DFT results

Sn2Hg3Se2Te3 in C2/m by DFT-r2SCAN → density 8.255 g/cm³, mean distance to the nearest neighbour 2.941 Å, lattice constant a 14.15 Å, lattice constant b 4.280 Å, lattice constant c 10.42 Å, β of the conventional cell 118.4 °
HgCu5 in P-62m by DFT-r2SCAN → density 11.02 g/cm³, mean distance to the nearest neighbour 2.575 Å, lattice constant a 4.606 Å, lattice constant c 4.253 Å, mean distance from the Hg site to its 12 nearest neighbours 2.685 Å
Ca2AgAuAs2 in Amm2 by DFT-r2SCAN → density 6.603 g/cm³, mean distance to the nearest neighbour 2.776 Å, lattice constant a 7.906 Å, lattice constant b 8.863 Å, lattice constant c 15.36 Å
Mn2Pt3Zn in P-3m1 by DFT-r2SCAN (remark: not the ground state) → density 14.28 g/cm³, mean distance to the nearest neighbour 2.662 Å, lattice constant a 4.372 Å, lattice constant c 10.68 Å, mean distance from the Pt site to its first shell of neighbours 2.814 Å